DFT results

Nb4 Pt1 (100) surface [C2/m, #12], slab thickness = 13.2 Å by DFT (PBEsol) → γ$_{surf}$ 3.32 J m-2
As1 Li2 S4 Tl1 (100) surface [I-42m, #121], slab thickness = 9.9 Å by hybrid DFT (HSE06) → average nearest-neighbour interatomic distance 2.371 Å, distance between the top and bottom atomic planes of the slab 9.036 Å, shortest interatomic distance 2.139 Å
tin(II) chloride [C2/m, #12] by rVV10 → m$_e$* 0.44 m_0
rhodium sesquioxide (100) surface [Pbcn, #60], slab thickness = 3.6 Å by hybrid DFT (HSE06) → γ$_{surf}$ 1.30 J m-2
Cu1 In1 Sc1 (10-10) surface [P-62m, #189], slab thickness = 6.3 Å by vdW-DF2 → density of states within about 0.2 eV of the Fermi energy 1.042 states/eV per atom
Ba2Sn3O8 [C2/m], (110) surface, 5.7 Å film by DFT (r2SCAN) → γ$_{surf}$ 0.87 J m-2
La1 O6 Sr2 Ta1 [C2/m, #12] by MACE-MPA-0+D3(BJ) (machine-learned potential) → shear modulus (VRH average) 46.23 GPa, E$_{VRH}$ 123.5 GPa, largest normal-mode wavenumber at the simulation cell's Brillouin-zone center 743.4 cm-1, ν (Hill average) 0.336, isotropic aggregate V$_P$ 5.397 km s⁻¹, transverse wave speed c$_T$ in a polycrystalline solid 2.680 km s⁻¹
NiAuSn6 [C2/m], As substituting for Sn (site 3 of 4), 1 in 24 by DFT (r2SCAN) (remark: doubtful) → substitutional energy -0.14 eV
Co1 Ir1 O8 Sb2 [P-1, #2] by DFT (r2SCAN) → mean Co–neighbor distance (6 nearest neighbors) 1.884 Å
La2 Mg6 Si3 [P31m, #157], zirconium incorporated on the lanthanum sublattice, 1 out of 12 by DFT (PBEsol) → density of states within about 0.4 eV of the Fermi energy 0.249 states/eV per atom
Au1 Cu4 Zr1 [F-43m, #216], neutral gold-on-copper antisite, 24-atom supercell, referenced to the pure elements by hybrid DFT (HSE06) (remark: doubtful: it includes the strain energy of another functional's geometry) → defect formation enthalpy ΔH$_f$ 0.17 eV
La3As2S [Immm], (010) surface, 9.0 Å film by GAM → density of states within about 0.2 eV of the Fermi energy 0.923 states/eV per atom
Pt3Se4Te2 [Cm], sheet, 2 layers by rVV10 (remark: doubtful) → E$_{vac}$ − E$_{VBM}$ 4.45 eV
Zr4FeCu3 [P4/mmm] by EAM (force field) (remark: without LO-TO splitting) → highest phonon wavenumber at q = 0 (without LO–TO splitting) 228 cm-1
Ge2 Ni1 Ti1 (100) surface [P4/nmm, #129], slab thickness = 7.4 Å by MACE-MPA-0 (machine-learned potential) → γ$_{surf}$ 1.51 J m-2
Ge2 Mn3 [R-3m, #166] by PET-OMat-S (machine-learned potential) → shear modulus (VRH average) 71.88 GPa, E$_{VRH}$ 174.5 GPa, single-crystal elastic constant C11 243.4 GPa, single-crystal elastic constant C12 89.32 GPa, single-crystal elastic constant C13 16.28 GPa, single-crystal elastic constant C33 202.3 GPa
TlBr [Cmcm], sheet, 1 layer by HSE06+BSE → exciton binding energy (lowest direct state) 0.937 eV, photon energy of the first optically allowed exciton resonance 2.918 eV
Pb4AsI5 [P-1], neutral As interstitial, 30-atom cell by DFT (r2SCAN) → maximum host-atom displacement 1.111 Å
LaPTe, (010) film, about 8 Å thick (on the ordered crystal's own axes), with S for the outermost Te by SCAN+rVV10 → E$_{vac}$ − E$_{VBM}$ 4.04 eV
Cd2 Hf1 O6 Sn1 [P2$_1$/c, #14] by DFT (r2SCAN) → mean Sn–neighbor distance (6 nearest neighbors) 2.069 Å, mean Hf–neighbor distance (6 nearest neighbors) 2.078 Å
calcium nitride fluoride (001) surface [Fd-3m, #227], slab thickness = 7.4 Å by hybrid DFT (HSE06) → γ$_{surf}$ 0.63 J m-2
pyrite-type platinum diphosphide [Pa-3, #205], tellurium incorporated on the phosphorus sublattice, 1 out of 32 by DFT (r2SCAN) → a 5.756 Å, mean distance between the dopant and its 4 nearest neighbours 2.519 Å, volume change per atom 1.738 %
Si6 V1 W2 [I4/mmm, #139] by r2SCAN+SOC → average volume per atom 13.1 A^3/atom
Co7 Ge6 Ti4 [Im-3m, #229] by vdW-DF3-opt2 → density of states within about 0.4 eV of the Fermi energy 0.777 states/eV per atom